DFT results

formula & symmetry & system & method & result \\
\hline
tetragonal Sr$_3$CdO & #123 & (110) facet & r²SCAN+rVV10 & γ$_{surf}$ 0.63 J/m2 \\
tetragonal TiFeNi$_{14}$ & #123 & - & r²SCAN & formation energy from the elements -0.11 eV/atom \\
orthorhombic Mg$_2$GeO$_4$ & #74 & - & the study of doping limits (r²SCAN, against HSE06's band edges) & VBM-referenced Fermi energy at the hole-doping limit 2.12 eV; n-type doping limit (E$_{CBM}$ − E$_F$) 0.47 eV \\
monoclinic ordered Sc$_{0.125}$Ga$_{0.875}$N & #8 & - & r²SCAN's harmonic phonons, and in part a learned potential's expansion of a structure that it relaxed and DFT didn't & zero-point correction to E$_g$ calculated with r2SCAN phonons -264 meV; band-gap shift ΔE$_g$ at 300 K from the static-lattice value, using r2SCAN phonons -334 meV; band gap temperature coefficient near 300 K (r2SCAN phonons) -0.441 meV/K \\